We ran BEEF-vdW on rev-vdW-DF2 geometries on an ordered monolayer of the alkene C20H40 (Si-H* + R-CH=CH2 → Si-CH2CH2R*, R = octadecyl) on hydrogen-terminated silicon (110) surface with a single hydrogen atom on every outermost silicon atom (remark: this kind of calculation missed its lab check) and found that its optimal packing density in terms of energy per molecule, comparing 3.19 and 4.79 is 3.19 molecules/nm².

We ran transition-state theory on RPBE with PBEsol's prefactor on an isolated Au adatom at the B-type step (triangular microfacet) on Hf(0001) (remark: the same calculation in r2SCAN+rVV10 missed its lab check on barriers) and found that its step-edge diffusion hop rate per path along the lower side of the step at 25 °C is 3.4e+06 s⁻¹, its step-edge diffusion hop rate per path along the lower side of the step at 100 °C is 4.2e+07 s⁻¹, its step-edge diffusion hop rate per path along the lower side of the step at 250 °C is 7.2e+08 s⁻¹ and its step-edge diffusion hop rate per path along the lower side of the step at 400 °C is 3.5e+09 s⁻¹.

We ran collision-limit rate theory on ωB97M-V//ωB97X-D3(BJ) on the gas-phase protolysis TiH2Br2 + H2 → TiH3Br + HBr (remark: this method missed its lab check on rates; no saddle was found, and the real rate may be far lower) and found that its log10 P_rxn per collision (upper limit, 100 °C, high-P limit) is -25.9, its log10 P_rxn per collision (upper limit, 200 °C, high-P limit) is -20.3, its log10 P_rxn per collision (upper limit, 300 °C, high-P limit) is -16.7 and its log10 P_rxn per collision (upper limit, 400 °C, high-P limit) is -14.2.

When the reaction Ga-O + NH3 → Ga-NH2 + H-O of one molecule with one Ga-O bond in amorphous InGaZnO4 (at one 2 Å bond picked for a low transition state, with the attacked Ga bonded to 5 O, and the leaving O to 2 Ga and 2 In at angles of 93°, 100° and 121° to the bond) is calculated with r2SCAN+rVV10 (remark: a learned potential made the glass; other bonds change too; the attacked bond doesn't fully break), the zero-point energy correction to the reaction energy (relative to the free gas and the empty glass) is 0.11 eV.

We ran r2SCAN+rVV10 on the band of the bend of OH bonded to Si (mixed with the Si-O stretch of OH bonded to Si; motion of the slab's own bonds; one mode per cell) on amorphous SiO2 with 2.1 OSiMe3 and 2.1 OH per nm² (1.5 nm² cell) (remark: not checked against measurements; one small patch, and a learned potential made the glass) and found that its out-of-plane IR intensity per cell is 2.6 km/mol.

We ran HSE06 on r2SCAN geometries on an O atom (neighbours Ga at 1.86 Å (which has 3 O), Zn at 1.96 Å (4 O), Zn at 2.09 Å (5 O), Zn at 2.10 Å (4 O); 3.26 Å from the defect) at an O vacancy with one H 3.4 Å away (charge 0; as H on metal; the missing O was bonded to 2 Ga and 1 Zn; the metals nearest to the vacant site are Ga at 1.3 Å, Ga at 2.0 Å, Zn at 2.6 Å, Zn at 3.1 Å and Zn at 3.4 Å) in amorphous 1:1:2 indium-gallium-zinc oxide (remark: a learned potential made the glass; this form is never the stable one in HSE06) and found that its s-orbital spin population in the atom's PAW sphere is 0.003 electrons and its α minus β p-electron population in the atom's PAW sphere is 0.057 electrons.

We ran RPBE on rescaled r2SCAN geometries (VASP) on Zn replacing Ag at the coherent twin interface with (111) twin plane in Ag (Fm-3m) (remark: not checked against measurements) and found that its segregation energy at the site closest to the fault plane (negative = bound) is -0.009 eV.

We ran hybrid DFT (HSE06) on a Rh atom occupying a Mg lattice site (RhMg) in periclase (MgO) (charge -1, spin 1, about Oh symmetry, nucleus: O with 5 Mg at 1.97 to 2.09 Å and 1 Rh at 2.28 Å, 2.28 Å from the atom with the most spin, mean of 6 alike) and found that its ¹⁷O HFC principal value A_ii (lowest in magnitude) is -24.5 MHz, its ¹⁷O principal hyperfine coupling constant (middle by magnitude) is -24.5 MHz, its ¹⁷O principal hyperfine coupling constant (largest in magnitude) is -40.4 MHz and its core spin-polarisation contribution to A_iso(¹⁷O) is 3.41 MHz.